Within r²SCAN, Ga4ZrSc2 (space group I4/mmm) is found to have a resistivity times mean free path along worst axis of 13.2 ×10⁻¹⁶ Ω m².

Within r²SCAN, Ir2DySi2 (space group P4/nmm) is found to have a resistivity times mean free path along worst axis of 42.0 ×10⁻¹⁶ Ω m².